With GGA-PBEsol, we obtain for the Co-Ni-Au compound CoNi12Au3 (P4/mmm) (in the CoNi12Cu3 lattice) a density of states within about 0.4 eV of the Fermi energy of 1.361 states/eV per atom, a spin polarisation of the electronic states near the Fermi level of -53.21 %, a G_VRH of 122.3 GPa, a VRH Young's modulus of 328.1 GPa, an elastic constant C11 of 441.6 GPa and an elastic constant C12 of 306.1 GPa.